Calculated properties

tetragonal AgCu₂Ir in P4/mmm | MACE-MPA-0 (machine-learned potential) | wavenumber of the lowest-lying optical phonon at the Brillouin zone centre (negative if imaginary): -27.77 cm^-1
AgCuAl2 in Fm-3m | PET-OMat-S (machine-learned potential) | wavenumber of the lowest-lying optical phonon at the Brillouin zone centre (negative if imaginary): 85.79 cm^-1
trigonal BGaPSb in P3m1 | LDA | wavenumber of the lowest-lying optical phonon at the Brillouin zone centre (negative if imaginary): 76.88 cm^-1
TaAgCuAl in P4mm | SevenNet-0 (machine-learned potential) (remark: doubtful: it relaxed to a cell whose proportions differ from the given one's by over 8%) | wavenumber of the lowest-lying optical phonon at the Brillouin zone centre (negative if imaginary): 114.3 cm^-1
cubic Ga₂LiPt in Fm3̄m | LDA | wavenumber of the lowest-lying optical phonon at the Brillouin zone centre (negative if imaginary): 140.9 cm^-1
tetragonal Cu₂PtRh in I4/mmm | SevenNet-l3i5 (machine-learned potential) (remark: doubtful: it relaxed to a cell whose proportions differ from the given one's by over 8%) | wavenumber of the lowest-lying optical phonon at the Brillouin zone centre (negative if imaginary): 105.8 cm^-1
L12 ZrIr3 in Pm-3m | PBEsol | wavenumber of the lowest-lying optical phonon at the Brillouin zone centre (negative if imaginary): 142.2 cm^-1 | electron MFP at 300 K: 10.36 nm
tetragonal AgAl₅Ta₂ in P4/mmm | PET-OMAD-S (machine-learned potential) | wavenumber of the lowest-lying optical phonon at the Brillouin zone centre (negative if imaginary): 47.19 cm^-1
rhombohedral GeMgN₂ in R3m | PBEsol | wavenumber of the lowest-lying optical phonon at the Brillouin zone centre (negative if imaginary): 152.3 cm^-1
ScInN2 in R-3m | MACE-MPA-0 (machine-learned potential) | wavenumber of the lowest-lying optical phonon at the Brillouin zone centre (negative if imaginary): 93.13 cm^-1
tetragonal CuRhTi₂ in P4/mmm | PBEsol | wavenumber of the lowest-lying optical phonon at the Brillouin zone centre (negative if imaginary): 98.24 cm^-1
AuAg2Sn in P-6m2 | PBEsol | wavenumber of the lowest-lying optical phonon at the Brillouin zone centre (negative if imaginary): 43.80 cm^-1 | electron MFP at 300 K: 10.16 nm